MACE-MPA-0+D3(BJ) (machine-learned potential) gives Ti2Ni2SiGe (P-4m2) a volume of 14.2 Å³ per atom.
MACE-MPA-0 (machine-learned potential) predicts that tetragonal InGaN2 (I-42d) has a volume of 13.7 Å³ per atom.